First-principles data

crystal; symmetry; system; theory; calculated energy band gap [eV]; observed
HgZn3S2Se2; Pmm2; -; HSE06@PBE; 1.62; -
Y2O3 (yttrium oxide); P42/mcm, No. 132; with the lattice vectors of Bi2O3; HSEsol; 1.71; unstrained Y2O3 (Ia-3): band gap = 5.6 eV (approximate)
InBN2; Pmn21, No. 31; -; DFT-LDA; 1.19; -
Mg2TiGeO6; R3, No. 146; with the lattice vectors of Mg2SnGeO6; GGA-PBEsol; 2.95; -